Computed values

Q: What does r2SCAN give for the (110) surface of AgAl₃ in P4/nmm (8.1 Å thick layer)?
A: The E_surf is 1.0 J m⁻².

Q: What does r2SCAN give for NbVSn2S6Se2 in Cm?
A: The average distance between V and its 6 nearest neighbours is 2.475 Å and the average distance between Nb and its 6 nearest neighbours is 2.516 Å.

Q: What does LDA give for BaRh₂F₁₂ in P1̄?
A: The maximum spin magnetic moment on a single atom is 1.054 μ_B.

Task: estimate the PBEsol result for CuRhCo₁₂Pd₂ in Imm2.
Answer: average distance between Cu and its 12 nearest neighbours 2.520 Å